Simulation summary

Calculations on a substitutional copper impurity at the silicon site in 4H-SiC (space group #186) (4H polytype, charge +1, spin 1, on the hexagonal site of Si, about C1 symmetry) with PBEsol on HSE06 geometries yield a spin population summed over all C atoms of 1.41 electrons, a spin population summed over all Cu atoms of 0.41 electrons and a spin population summed over all Si atoms of 0.18 electrons.